Mg₇SiN₆ [Ibam] by r²SCAN => E_f -0.97 eV/atom
Tl₄TiSnO₆ [P2₁/c] by r2SCAN+U => E_f -1.69 eV/atom
HfMnFe₄ [F4̄3m] by r²SCAN => E_f -0.13 eV/atom
Sc₈ZrN₆ [R3̄] by r²SCAN => E_f -1.73 eV/atom
In₃S₂ [C2/m] by r²SCAN => E_f -0.52 eV/atom
LiNi₁₂O₁₃ [C2/m] by r²SCAN => E_f -1.22 eV/atom
TlAlSe₂ [I4/mcm] by r2SCAN+rVV10 => E_f -0.88 eV/atom
Zr₂TeO₆ [P2₁/c] by r2SCAN+D4 => E_f -2.87 eV/atom
Zn₂GeS₂ [Imm2] by r²SCAN => E_f -0.74 eV/atom
Na₂Te₂ [P6₃/mmc] by r2SCAN+rVV10 => E_f -0.83 eV/atom; vs experiment: NaTe (phase not stated): formation enthalpy -41.4 kcal/mol (298 K)
KCoMn₂O₆ [P1̄] by r2SCAN+U => E_f -1.76 eV/atom
olivine-type Mn2SiS4 [Pnma] by r²SCAN => E_f -0.97 eV/atom